First-principles data

At the r²SCAN level, RbTlGeO₂S (P-1) shows an energy above the hull (EAH) of 80 meV/atom, an E_coh per atom of 3.90 eV/atom, a ρ of 5.10 g/cm³ and an energy of formation including the spin-orbit interaction of -1.314 eV/atom.
According to r²SCAN, La₂Pt₃ZnAl₄ (P-4m2) has a volume of 19.6 Å^3/atom.
At the r²SCAN level, Nb₂AuC (R3m) shows a DOS(E_F) of 0.68 per eV per atom.
According to r²SCAN+rVV10, La₄CBiSb (Cmcm) has a density of states at the Fermi level with spin-orbit coupling of 0.55 per eV per atom.
At the r²SCAN level, CaAuZnGa₂ (Imm2) shows an elastic stiffness C11 of 110 GPa, an elastic stiffness C12 of 37.6 GPa, an elastic stiffness C13 of 66.9 GPa, an elastic stiffness C22 of 114 GPa, an elastic stiffness C23 of 67.1 GPa and an elastic stiffness C33 of 119 GPa.
According to r²SCAN, Y₃Ni₈Sn (R3m) has a volume of 14.7 Å^3/atom.
According to r²SCAN, NbPd₄Au (C2/m) has an imaginary part of the interband dielectric function at 3 eV of 23 and an imaginary part of the interband dielectric function at 5 eV of 6.1.
At the r²SCAN+rVV10 level, C₈H₈OS (P2₁/c) shows an average Bader charge of C of 0.05 e, an average Bader charge of H of 0.08 e, an average Bader charge of O of -1.21 e and an average Bader charge of S of 0.18 e.
At the r²SCAN+rVV10 level, Ce₂PuBr₈ (C2/m) shows a number of electrons in occupied 5d states per Ce atom of 1.5, a number of electrons in occupied 4f states per Ce atom of 1.3, a DOS-weighted average of E − E_F over occupied Ce 4f states of -0.71 eV, a number of electrons in occupied 6d states per Pu atom of 1.5, a number of electrons in occupied 5f states per Pu atom of 5.7 and a DOS-weighted average of E − E_F over occupied Pu 5f states of -0.84 eV.
According to r²SCAN, YIrGa3 (Pm-3m) has a density of states at the Fermi level with spin-orbit coupling of 0.36 per eV per atom.
At the r²SCAN level, MgIn6Sn (P4/mmm) shows a DOS(E_F) of 0.47 per eV per atom.
At the r²SCAN+rVV10 level, Rb₃Ce₂ThSe₆ (C2/m) shows a number of electrons in occupied 4p states per Rb atom of 6.0, a DOS-weighted average of E − E_F over occupied Rb 4p states of -12.79 eV, a number of electrons in occupied 5d states per Ce atom of 1.8, a number of electrons in occupied 4f states per Ce atom of 1.3, a DOS-weighted average of E − E_F over occupied Ce 4f states of -0.88 eV and a number of electrons in occupied 6d states per Th atom of 2.4.
According to r²SCAN+U, NiNpF₆ (Fm-3m) has an absolute local spin moment on Ni including SOC of 1.75 μB, an absolute local spin moment on Np including SOC of 2.48 μB and a spin contribution to the total magnetic moment with SOC of 4.87 μB per formula unit.
At the r²SCAN+rVV10 level, La5GaTe4 (I4/m) shows an unscreened free-carrier plasma energy ħω_p of 2.97 eV, a smallest principal Drude plasma energy ħω_p of 2.82 eV, a lowest plasmon frequency of 10.69 eV, an α_s (opaque sample) of 62 %, a daylight transmittance of a 10 nm film of 56 % and a width of the hyperbolic frequency range of 0.00 eV.
At the r²SCAN+rVV10 level, Sr₂ZnInN (P2₁/m) shows a CIELAB lightness of 68, an a* value of 6, a colour coordinate b* of 1 and a C*_ab of 7.
At the r²SCAN level, Ba₂Mg₃H₁₀ (C2/m) shows an E_g (r2SCAN, no SOC) of 3.61 eV.